Calculated properties

a-InGaZnO (In:Ga:Zn = 2:1:3), Zn atom (bonded to 4 O; to 5 O without the defect; 3.26 Å from the defect) at interstitial H (charge -1; as H on metal; nearest metals Zn at 1.7 Å, In at 1.8 Å, Zn at 2.7 Å, Zn at 2.8 Å and Zn at 3.0 Å) / HSE06 on r2SCAN geometries (remark: such values missed their lab check; a learned potential made the glass; usually not the lowest form at this charge; includes a lasting rearrangement of the glass; the sign means little, as η is near 1) / electric quadrupole interaction constant C_Q(⁶⁷Zn): 27.6 MHz
amorphous As2Se3, one HF molecule, at one cell's bottleneck, centred 2.54 Å from the nearest atom of the undisturbed glass, closest contact H to Se 2.44 Å, at the transition state / r2SCAN+rVV10 (remark: a learned potential made the glass) / ω$_{harm}$ of the guest (highest mode, fixed host): 3680 cm^-1 / guest harm. vib. freq. (2nd highest, glass fixed): 400 cm^-1 / 3rd highest harmonic frequency of the guest (host atoms fixed): 190 cm^-1 / 4th highest harmonic frequency of the guest (host atoms fixed): 130 cm^-1 / 5th highest harmonic frequency of the guest (host atoms fixed): 80 cm^-1
α-quartz GeO2 (P3121), F on O's site next to F on O's site, charge +1, spin 1/2, about C1 symmetry, nucleus: F with 1 Ge at 1.79 Å, part of the defect, 2.18 Å from the atom with the most spin / PBEsol on HSE06 geometries (remark: this charge is never the stable one; in a test radical the isotropic part was over 25% off the all-electron value) / a$_{iso}$(¹⁹F): 667 MHz / ¹⁹F dipolar hyperfine coupling T (A∥ = A$_{iso}$ + 2T): 152 MHz
vacant N site near the interface of SiO$_{2}$ on both polar faces of Al$_{0.25}$Ga$_{0.75}$N, 3.9 Å into the Al0.25Ga0.75N from interface 1, the metal face, (0001), of Al0.25Ga0.75N against SiO2, total charge +2, reaction: H in the N vacancy → the vacancy + H on a nearby anion / HISS (remark: one path at one site in one model; the products have a lower arrangement; not checked against measurements) / activation energy of the reverse reaction: 1.14 eV / reaction energy, ΔE: 1.24 eV